## cubic Nb (niobium) in Im-3m, cubic, diffusion of Nb-site vanadium via Nb vacancies, path: the lowest for long-range travel
GGA-PBEsol results
remark: this method makes the host too soft in shear; an unconfirmed saddle; this method missed its lab check
activation energy for migration under hydrostatic strain, volume change -1.5%: 0.898 eV
activation energy for migration under hydrostatic strain, volume change +1.5%: 0.855 eV
diffusion barrier with -2% equibiaxial strain applied in the (110) plane (most favourable orientation): 0.817 eV
diffusion barrier with +2% equibiaxial strain applied in the (110) plane (most favourable orientation): 0.816 eV
activation energy for migration in the most favorable orientation, uniaxially stressed along [100] to -1% strain: 0.877 eV
activation energy for migration in the most favorable orientation, uniaxially stressed along [100] to +1% strain: 0.874 eV

## gaseous PtCl4, name: platinum tetrachloride
binary-encounter-Bethe (BEB) theory on G0W0 levels//ωB97X-D3(BJ) results
remark: not checked against measurements
kiz (Maxwellian, Te = 2 eV): 3.7e-16 m³/s
kiz (Maxwellian, Te = 3 eV): 3.6e-15 m³/s
kiz (Maxwellian, Te = 5 eV): 2.6e-14 m³/s
kiz (Maxwellian, Te = 10 eV): 1.4e-13 m³/s

## perfect crystal of hcp Ru, pulled normal to (10-15) at 0 K with the lateral lattice held and no shear, in its smallest cell, which allows no slip, tension positive
RPBE results
axial stress at an applied strain of 13.5%: 35.0 GPa
axial stress at an applied strain of 15%: 33.0 GPa
axial stress at an applied strain of 18%: 30.1 GPa

## amorphous ternary oxide containing gallium and zinc in a mole ratio of 1 to 5, O atom (bonded to 1 Ga and 3 Zn; 3.07 Å from the defect) at an O vacancy (charge 0; the missing O was bonded to 1 Ga and 3 Zn; nearest metals Zn at 1.5 Å, Zn at 1.6 Å, Zn at 1.6 Å, Ga at 2.6 Å and Zn at 3.2 Å)
r²SCAN results
remark: such values missed their lab check; a learned potential made the glass
¹⁷O quadrupolar coupling constant C_Q: -2.96 MHz
η (EFG): 0.35

## cubic Pd (palladium) in Fm-3m, cubic, Ar–vacancy complex
r2SCAN+rVV10 on rescaled r2SCAN geometries results
remark: not checked against measurements; run without spin, though r2SCAN would give the crystal moments; the small cell strains the interstitial, raising its energy
log10 of the vacancy-to-host-atom ratio at which half of the argon is trapped at 100 °C: -70.4
log10 of the vacancy-to-host-atom ratio at which half of the argon is trapped at 400 °C: -38.4
log10 of the vacancy-to-host-atom ratio at which half of the argon is trapped at 800 °C: -23.6

## 4H-silicon carbide, Al–Mg defect pair (Al_Si–Mg_Si), 4H polytype, charge -1, spin 1, on the hexagonal site of Si and the quasi-cubic site of Si, about Cs symmetry, nucleus: Al with 4 C at 1.96 to 1.99 Å, part of the defect, 1.96 Å from the atom with the most spin
HSE results
remark: the isotropic part lacks core polarization
aluminum-27 A-tensor principal value closest to zero: -10.3 MHz
²⁷Al principal hyperfine constant Aii (middle in magnitude): -15.2 MHz
principal ²⁷Al hyperfine coupling of largest magnitude: -15.3 MHz

## bare Ta(110), surface Ta atom (bonded to H and 10 Ta, and to C of the adsorbate; level with the adsorbate-free surface's top heavy atom; one of 2 alike) beside the adsorbed product of the step GaMe3 → GaMe2* + Me*, coverage 0.81 per nm²
RPBE ΔSCF on r2SCAN+rVV10 geometries results
remark: its lab check passed, but had no case like this; the product may have lower forms
BE(Ta 4f7/2) relative to the Fermi edge with single-line experimental calibration: 21.88 eV
XPS chemical shift of Ta 4f7/2 from the substrate component: 0.31 eV

## one Ca atom on a free-standing 1H-MoSe2 sheet with a MoSe3 vacancy complex cut from the top side, three Se neighbours of the missing Mo being absent, where it lands from above
r2SCAN+rVV10 results
Bader partial charge of calcium: 1.41 e
site-projected moment of Ca (Hirshfeld scheme): 0.00 μB
total magnetic moment: 0.0 μB
nearest-neighbour Ca–Se distance: 2.71 Å
nearest-neighbour Ca–Mo distance: 3.13 Å

## an extra Au atom in amorphous Ta4N5, relaxed from the largest voids, mean over sites
PBEsol on r2SCAN geometries results
remark: the same calculation in r2SCAN missed its lab check; a learned potential made the glass; single hops understate the barrier to diffusion
lowest single-hop migration barrier: 2.14 eV

## clean (110) surface of molybdenum, band of the antisymmetric deformation of CH3 bonded to Pt (mixed with the antisymmetric deformation of CH3 bonded to two Mo and Pt; 2 modes per cell) at the reacting site after the step Pt(MeCp)Me3 → Pt(MeCp)Me2* + Me*, 1.1 nm² cell
r2SCAN+rVV10 results
remark: such values missed their lab check in r2SCAN+rVV10; other bonds also changed, which the equation doesn't show; the product may have lower forms
intensity-weighted average harmonic wavenumber: 1446 cm⁻¹
harmonic frequency with H replaced by D: 1052 cm⁻¹

## SiO2/Si(001) stack (structure 3), O atom (bonded to 2 Si at 1.60 to 1.63 Å with an angle of 154°; 4.2 Å from the defect's centre; 0.3 Å into the amorphous SiO2 from the interface) at a Si vacancy with added 3 H (charge -1; 3.3 Å into the Si from the interface) in a stack
r2SCAN ΔSCF on HSE06 geometries results
remark: atoms' shifts narrowly missed their lab check; one small model of the interface
O 1s CLS vs. mean BE inside defect-free a-SiO2: -1.25 eV

## cubic Cu (copper) in Fm-3m, cubic, freestanding 1.24 nm (111) film, 6 atomic layers, with 9 Cl atoms/nm² adsorbed in an ordered layer on the top face, 300 K, current along [10-1]
PBEsol on rescaled r2SCAN geometries results
remark: not checked against measurements; the adsorbed atoms are so close that they probably repel and overlap
ballistic conductance divided by width (Gb/W): 16.2 G₀/nm
ballistic conductance per unit cross-sectional area: 1.02 ×10¹⁵ S/m²
ballistic conductance per unit area relative to bulk: 0.858
relative conductivity σ/σ_bulk (constant-τ approximation, same τ for both): 0.657
ballistic conductance ratio G/G_clean (same crystallographic direction): 0.834

## amorphous Al2O3 capped with amorphous HfO2, O atom (bonded to 2 Al at 1.75 to 1.76 Å and 1 Hf at 2.11 Å; 2.4 Å from the defect's centre; 0.9 Å into the amorphous Al2O3 from the interface) at interstitial H (charge -1; 0.2 Å into the amorphous HfO2 from the interface) in a stack
r2SCAN ΔSCF on HSE06 geometries results
remark: atoms' shifts narrowly missed their lab check; one small model of the interface; includes a wider rearrangement of the stack
O 1s CLS vs. mean BE inside defect-free a-Al2O3: 0.11 eV

## Hf(NH2)(HI)I adsorbate on the Hf/N-terminated HfN(100) facet
optB88-vdW//rev-vdW-DF2 results
remark: the same calculation in rev-vdW-DF2 missed its lab check; some starts fell apart, so it may be short-lived
ΔE_form (ref. Hf(s), HI(g), NH3(g), H2(g)): -4.05 eV

## the reaction Cu(hfac)(vtms)* → Cu(hfac)* + vtms* on Al/Cu-terminated θ-CuAl2(101), hfac: hexafluoroacetylacetonate, vtms: vinyltrimethylsilane, SiC5H12
rev-vdW-DF2 results
dTS(Cu-C), breaking bond: 2.54 Å
imaginary frequency of the transition state (magnitude, rigid slab): 41 cm⁻¹
Bader charge on the adsorbate in the transition state (net): -1.81 e
E_ZPE(TS) − E_ZPE(IS): -0.01 eV

## 1L MoS2 covered by amorphous Al2O3, S atom (bonded to 3 Mo at 2.39 Å; 3.1 Å from the defect's centre; 1.5 Å into the monolayer MoS2 from the interface) at an O dangling bond (backed by two Al) (charge -1; 1.1 Å into the amorphous Al2O3 from the interface) in a stack
r2SCAN ΔSCF on HSE06+D3(BJ) geometries results
remark: atoms' shifts narrowly missed their lab check; one small model of the interface; includes a wider rearrangement of the stack
defect-induced shift in the S 2p binding energy of the same atom: -0.30 eV

## initially clean ZrN(100) after adsorption of 14.3 Br atoms per nm², reaction HBr(g) → Br(surface) + 1/2 H2(g), 0.84 nm² cell
RPBE//r2SCAN+rVV10 results
remark: not checked against measurements; a rebuilt layer, which a real surface needn't reach; its electronic state is in doubt
mean reaction energy between zero coverage and this coverage: -0.95 eV

## a-In–Ga–Zn–O with cation ratio In:Ga:Zn = 1:1:4, O atom (neighbours Ga at 1.94 Å (which has 4 O), Ga at 1.97 Å (4 O), Zn at 2.05 Å (4 O), In at 2.28 Å (6 O); 3.81 Å from the defect) at an O vacancy with one H 3.6 Å away (charge -1; as H on metal; the missing O was bonded to 2 In and 2 Zn; the metals nearest to the vacant site are In at 1.8 Å, In at 2.1 Å, Zn at 2.3 Å, Zn at 2.4 Å and In at 3.5 Å)
LAK on r2SCAN geometries results
remark: such values missed their lab check; a learned potential made the glass; it may ionize in a larger cell; metals trap two of the electrons, and in HSE06 such forms are almost never as stable as charge +1
¹⁷O quadrupolar coupling constant C_Q: -2.74 MHz
η (EFG): 0.41

## a-In–Ga–Zn–O with cation ratio In:Ga:Zn = 3:1:2, O atom (bonded to 1 Ga and 3 Zn; 3.60 Å from the defect) at an O vacancy with one H 2.8 Å away (charge -1; as H on metal; the missing O was bonded to 2 In, 1 Ga and 1 Zn; the metals nearest to the vacant site are In at 1.5 Å, In at 2.1 Å, Zn at 2.2 Å, Ga at 2.2 Å and Ga at 3.4 Å)
r²SCAN results
remark: not checked against measurements; a learned potential made the glass; metals trap two of the electrons, and in HSE06 such forms are almost never as stable as charge +1; without the cell's charged background, about 0.2 eV higher per unit of positive charge; with the core hole its sign may differ
O 1s BE shift (initial state only) vs. mean O BE of the defect-free film: -0.11 eV
initial-state chemical shift of the O 1s XPS binding energy from the same atom's defect-free value: -0.04 eV

## clean (111) surface of rhodium, Hf atom (bonded to 3 N, H and C, and to 3 Rh of the surface) of intact adsorbed HfCp(NMe2)3, coverage 1.01 per nm²
RPBE ΔSCF on r2SCAN+rVV10 geometries results
remark: its lab check passed, but had no case like this; partly dissociated, with a bond stretched by over 18%; its calibration, in a metal, may not carry over; less sure for a transition metal in a compound
BE(Hf 4f7/2) relative to the Fermi edge with single-line experimental calibration: 15.21 eV

## amorphous ternary oxide containing gallium and zinc in a mole ratio of 2 to 1, Ga atom (neighbours O at 1.86, 1.87, 1.87 and 1.88 Å; nearest metal Zn at 2.83 Å; 4.24 Å from the defect) at an O vacancy holding one H (charge 0; as H on metal; the missing O was bonded to 2 Ga and 1 Zn; nearest metals Zn at 1.7 Å, Ga at 1.8 Å, Ga at 2.2 Å, Zn at 3.8 Å and Zn at 3.8 Å)
HSE06 on r2SCAN geometries results
remark: not checked against measurements; a learned potential made the glass; the structure isn't a minimum in HSE06; it may ionize in a larger cell; this method's Ga and In couplings were 30 to 70% too small in two measured radicals; the isotropic part lacks core polarization; this form is never the stable one in HSE06
⁶⁹Ga isotropic hyperfine coupling constant: 124 MHz
smallest-magnitude ⁶⁹Ga A-tensor principal value: 121 MHz
principal value of A(⁶⁹Ga) with the second-largest magnitude: 121 MHz
largest-magnitude principal value of the ⁶⁹Ga hyperfine tensor: 130 MHz

## hydroxylated anatase TiO2(001), with 4.7 terminal OH per nm², reaction O-Ti(OiPr)3* + O → O-Ti(OiPr)2(OCMe2)* + OH (hydrogen abstraction by a radical; following O-H* + Ti(OiPr)4 → O-Ti(OiPr)3* + iPrOH; the grafted Ti is bonded to one O and one OH of the surface), 1.28 nm² cell
rev-vdW-DF2//r2SCAN+rVV10 results
remark: not checked against measurements; its electronic state is in doubt
energy of the separated products relative to the separated reactants: -1.74 eV

## bare AlN (10-10) substrate, C atom (in C4F3; bonded to F and 2 C) of reacted hexafluorobutadiene (split into 3 × F (on Al) and C4F3 (on Al and N)), coverage 1.08 per nm²
PBEsol ΔSCF on r2SCAN+rVV10 geometries results
remark: not checked against measurements; other products may be lower
core-level C 1s binding-energy shift relative to C bonded to 2 C and F in gaseous C4F6: -2.81 eV

## amorphous In-Ga-Zn oxide (In:Ga:Zn = 2:1:1), In atom (neighbours O at 2.09, 2.13, 2.15, 2.19 and 2.22 Å; H at 1.83 Å; nearest metal Zn at 2.85 Å; 1.83 Å from the defect) at interstitial H (charge -1; as H on metal; nearest metals In at 1.8 Å, In at 1.9 Å, Zn at 2.7 Å, Zn at 3.0 Å and In at 3.2 Å)
r²SCAN results
remark: not checked against measurements; a learned potential made the glass; usually not the lowest form at this charge; without the cell's charged background, about 0.2 eV higher per unit of positive charge; with the core hole its sign may differ
In 1s BE shift (initial state only) vs. mean In BE of the defect-free film: -0.44 eV
initial-state chemical shift of the In 1s XPS binding energy from the same atom's defect-free value: 0.19 eV

## monoclinic yttrium aluminum nitride YAl3N4 in Cm, monoclinic, Sr substitutional on Al, an ordered alloy, on the 2a site with 4 N neighbours at a mean 1.96 Å
r2SCAN with HSE06 band edges results
remark: a lower state may be missing; a further charge may be stable; this method missed its lab check
upper limit of the stable charge-state range: 0.00 e
lowest charge state that is stable: -1 e

## regular As-As bond with added NH near the interface of Al2O3 on As-terminated In0.5Ga0.5As(001), 1.2 Å into the In0.5Ga0.5As from interface 1, the upper As-terminated (001) face of In0.5Ga0.5As against Al2O3
HISS results
remark: one site in one model; shallow levels aren't counted; a lower structure may be missing; includes a wider rearrangement of the stack
stable charge state at the VBM of In0.5Ga0.5As: 1 e
stable charge state for the Fermi level at the In0.5Ga0.5As conduction band minimum: 0.00 e

## a-In–Ga–Zn–O with cation ratio In:Ga:Zn = 1:1:2, Zn atom (bonded to 4 O; 3.76 Å from the defect) at an O vacancy (charge +2; the missing O was bonded to 1 Ga and 3 Zn; nearest metals Zn at 2.1 Å, Zn at 2.3 Å, Ga at 2.9 Å, Zn at 2.9 Å and Zn at 3.4 Å)
HSE06 on r2SCAN geometries results
remark: such values missed their lab check; a learned potential made the glass
⁶⁷Zn quadrupole coupling constant (C_Q): -19.6 MHz

## Cl at an interstitial site in amorphous In-Zn oxide (In:Zn = 1:5 at. ratio)
DD-PBE0 results
remark: a learned potential made the glass; not checked against measurements; a lower hop is often missed; one hop doesn't show how mobile it is
standard deviation across sites of the lowest single-hop activation energy of Cl, charge -1: 0.36 eV

## lone Bi atom adsorbed on Cl-covered Si(100)-2×1 (two Cl per dimer, one on each Si atom)
GGA-PBEsol results
remark: the same calculation in r2SCAN+rVV10 missed its lab check on metal adatoms; the adatom is metastable, as it's lower once it enters or rearranges the surface
ΔE_ads from the free atom (negative = exothermic): -0.099 eV

## α-quartz silica in P3221, trigonal, C–Ge defect pair (C_Si–Ge_Si), net spin 1 μB at charge +1 and 0 μB at charge 0
HSE results
remark: one vibration describes it poorly; from an extrapolated curve; such barriers missed their lab check, and real ones can be far lower
Eb,p (classical, CC diagram, q = 0 before capture): 0.51 eV
Marcus barrier for hole capture in charge state 0: 0.30 eV

## amorphous In-Ga-Zn oxide (In:Ga:Zn = 3:1:1), O atom (bonded to 1 In and 2 Ga; 2.93 Å from the defect) at interstitial H (charge -1; as a hydroxyl; nearest metals In at 2.7 Å, In at 2.7 Å, In at 2.7 Å, In at 2.8 Å and Ga at 3.1 Å)
HSE06 on r2SCAN geometries results
remark: such values missed their lab check; a learned potential made the glass; metals trap two of the electrons, and in HSE06 such forms are almost never as stable as charge +1; includes a lasting rearrangement of the glass
¹⁷O quadrupolar coupling constant C_Q: 5.26 MHz

## LaAlO3 glass, reaction Al-O + CH3OH → Al-OCH3 + H-O of one molecule with one Al-O bond, at one 1.78 Å bond picked for a low transition state and for a low product, with the attacked Al bonded to 4 O, and the leaving O to 3 Al and 1 La at angles of 91°, 92° and 175° to the bond
r2SCAN+rVV10 results
remark: this method missed its lab check on reaction energies; a learned potential made the glass; other bonds change too; the search is unsure in glasses with a metal; the attacked bond doesn't fully break
energy of the product minus that of the free molecule plus the empty glass: -0.63 eV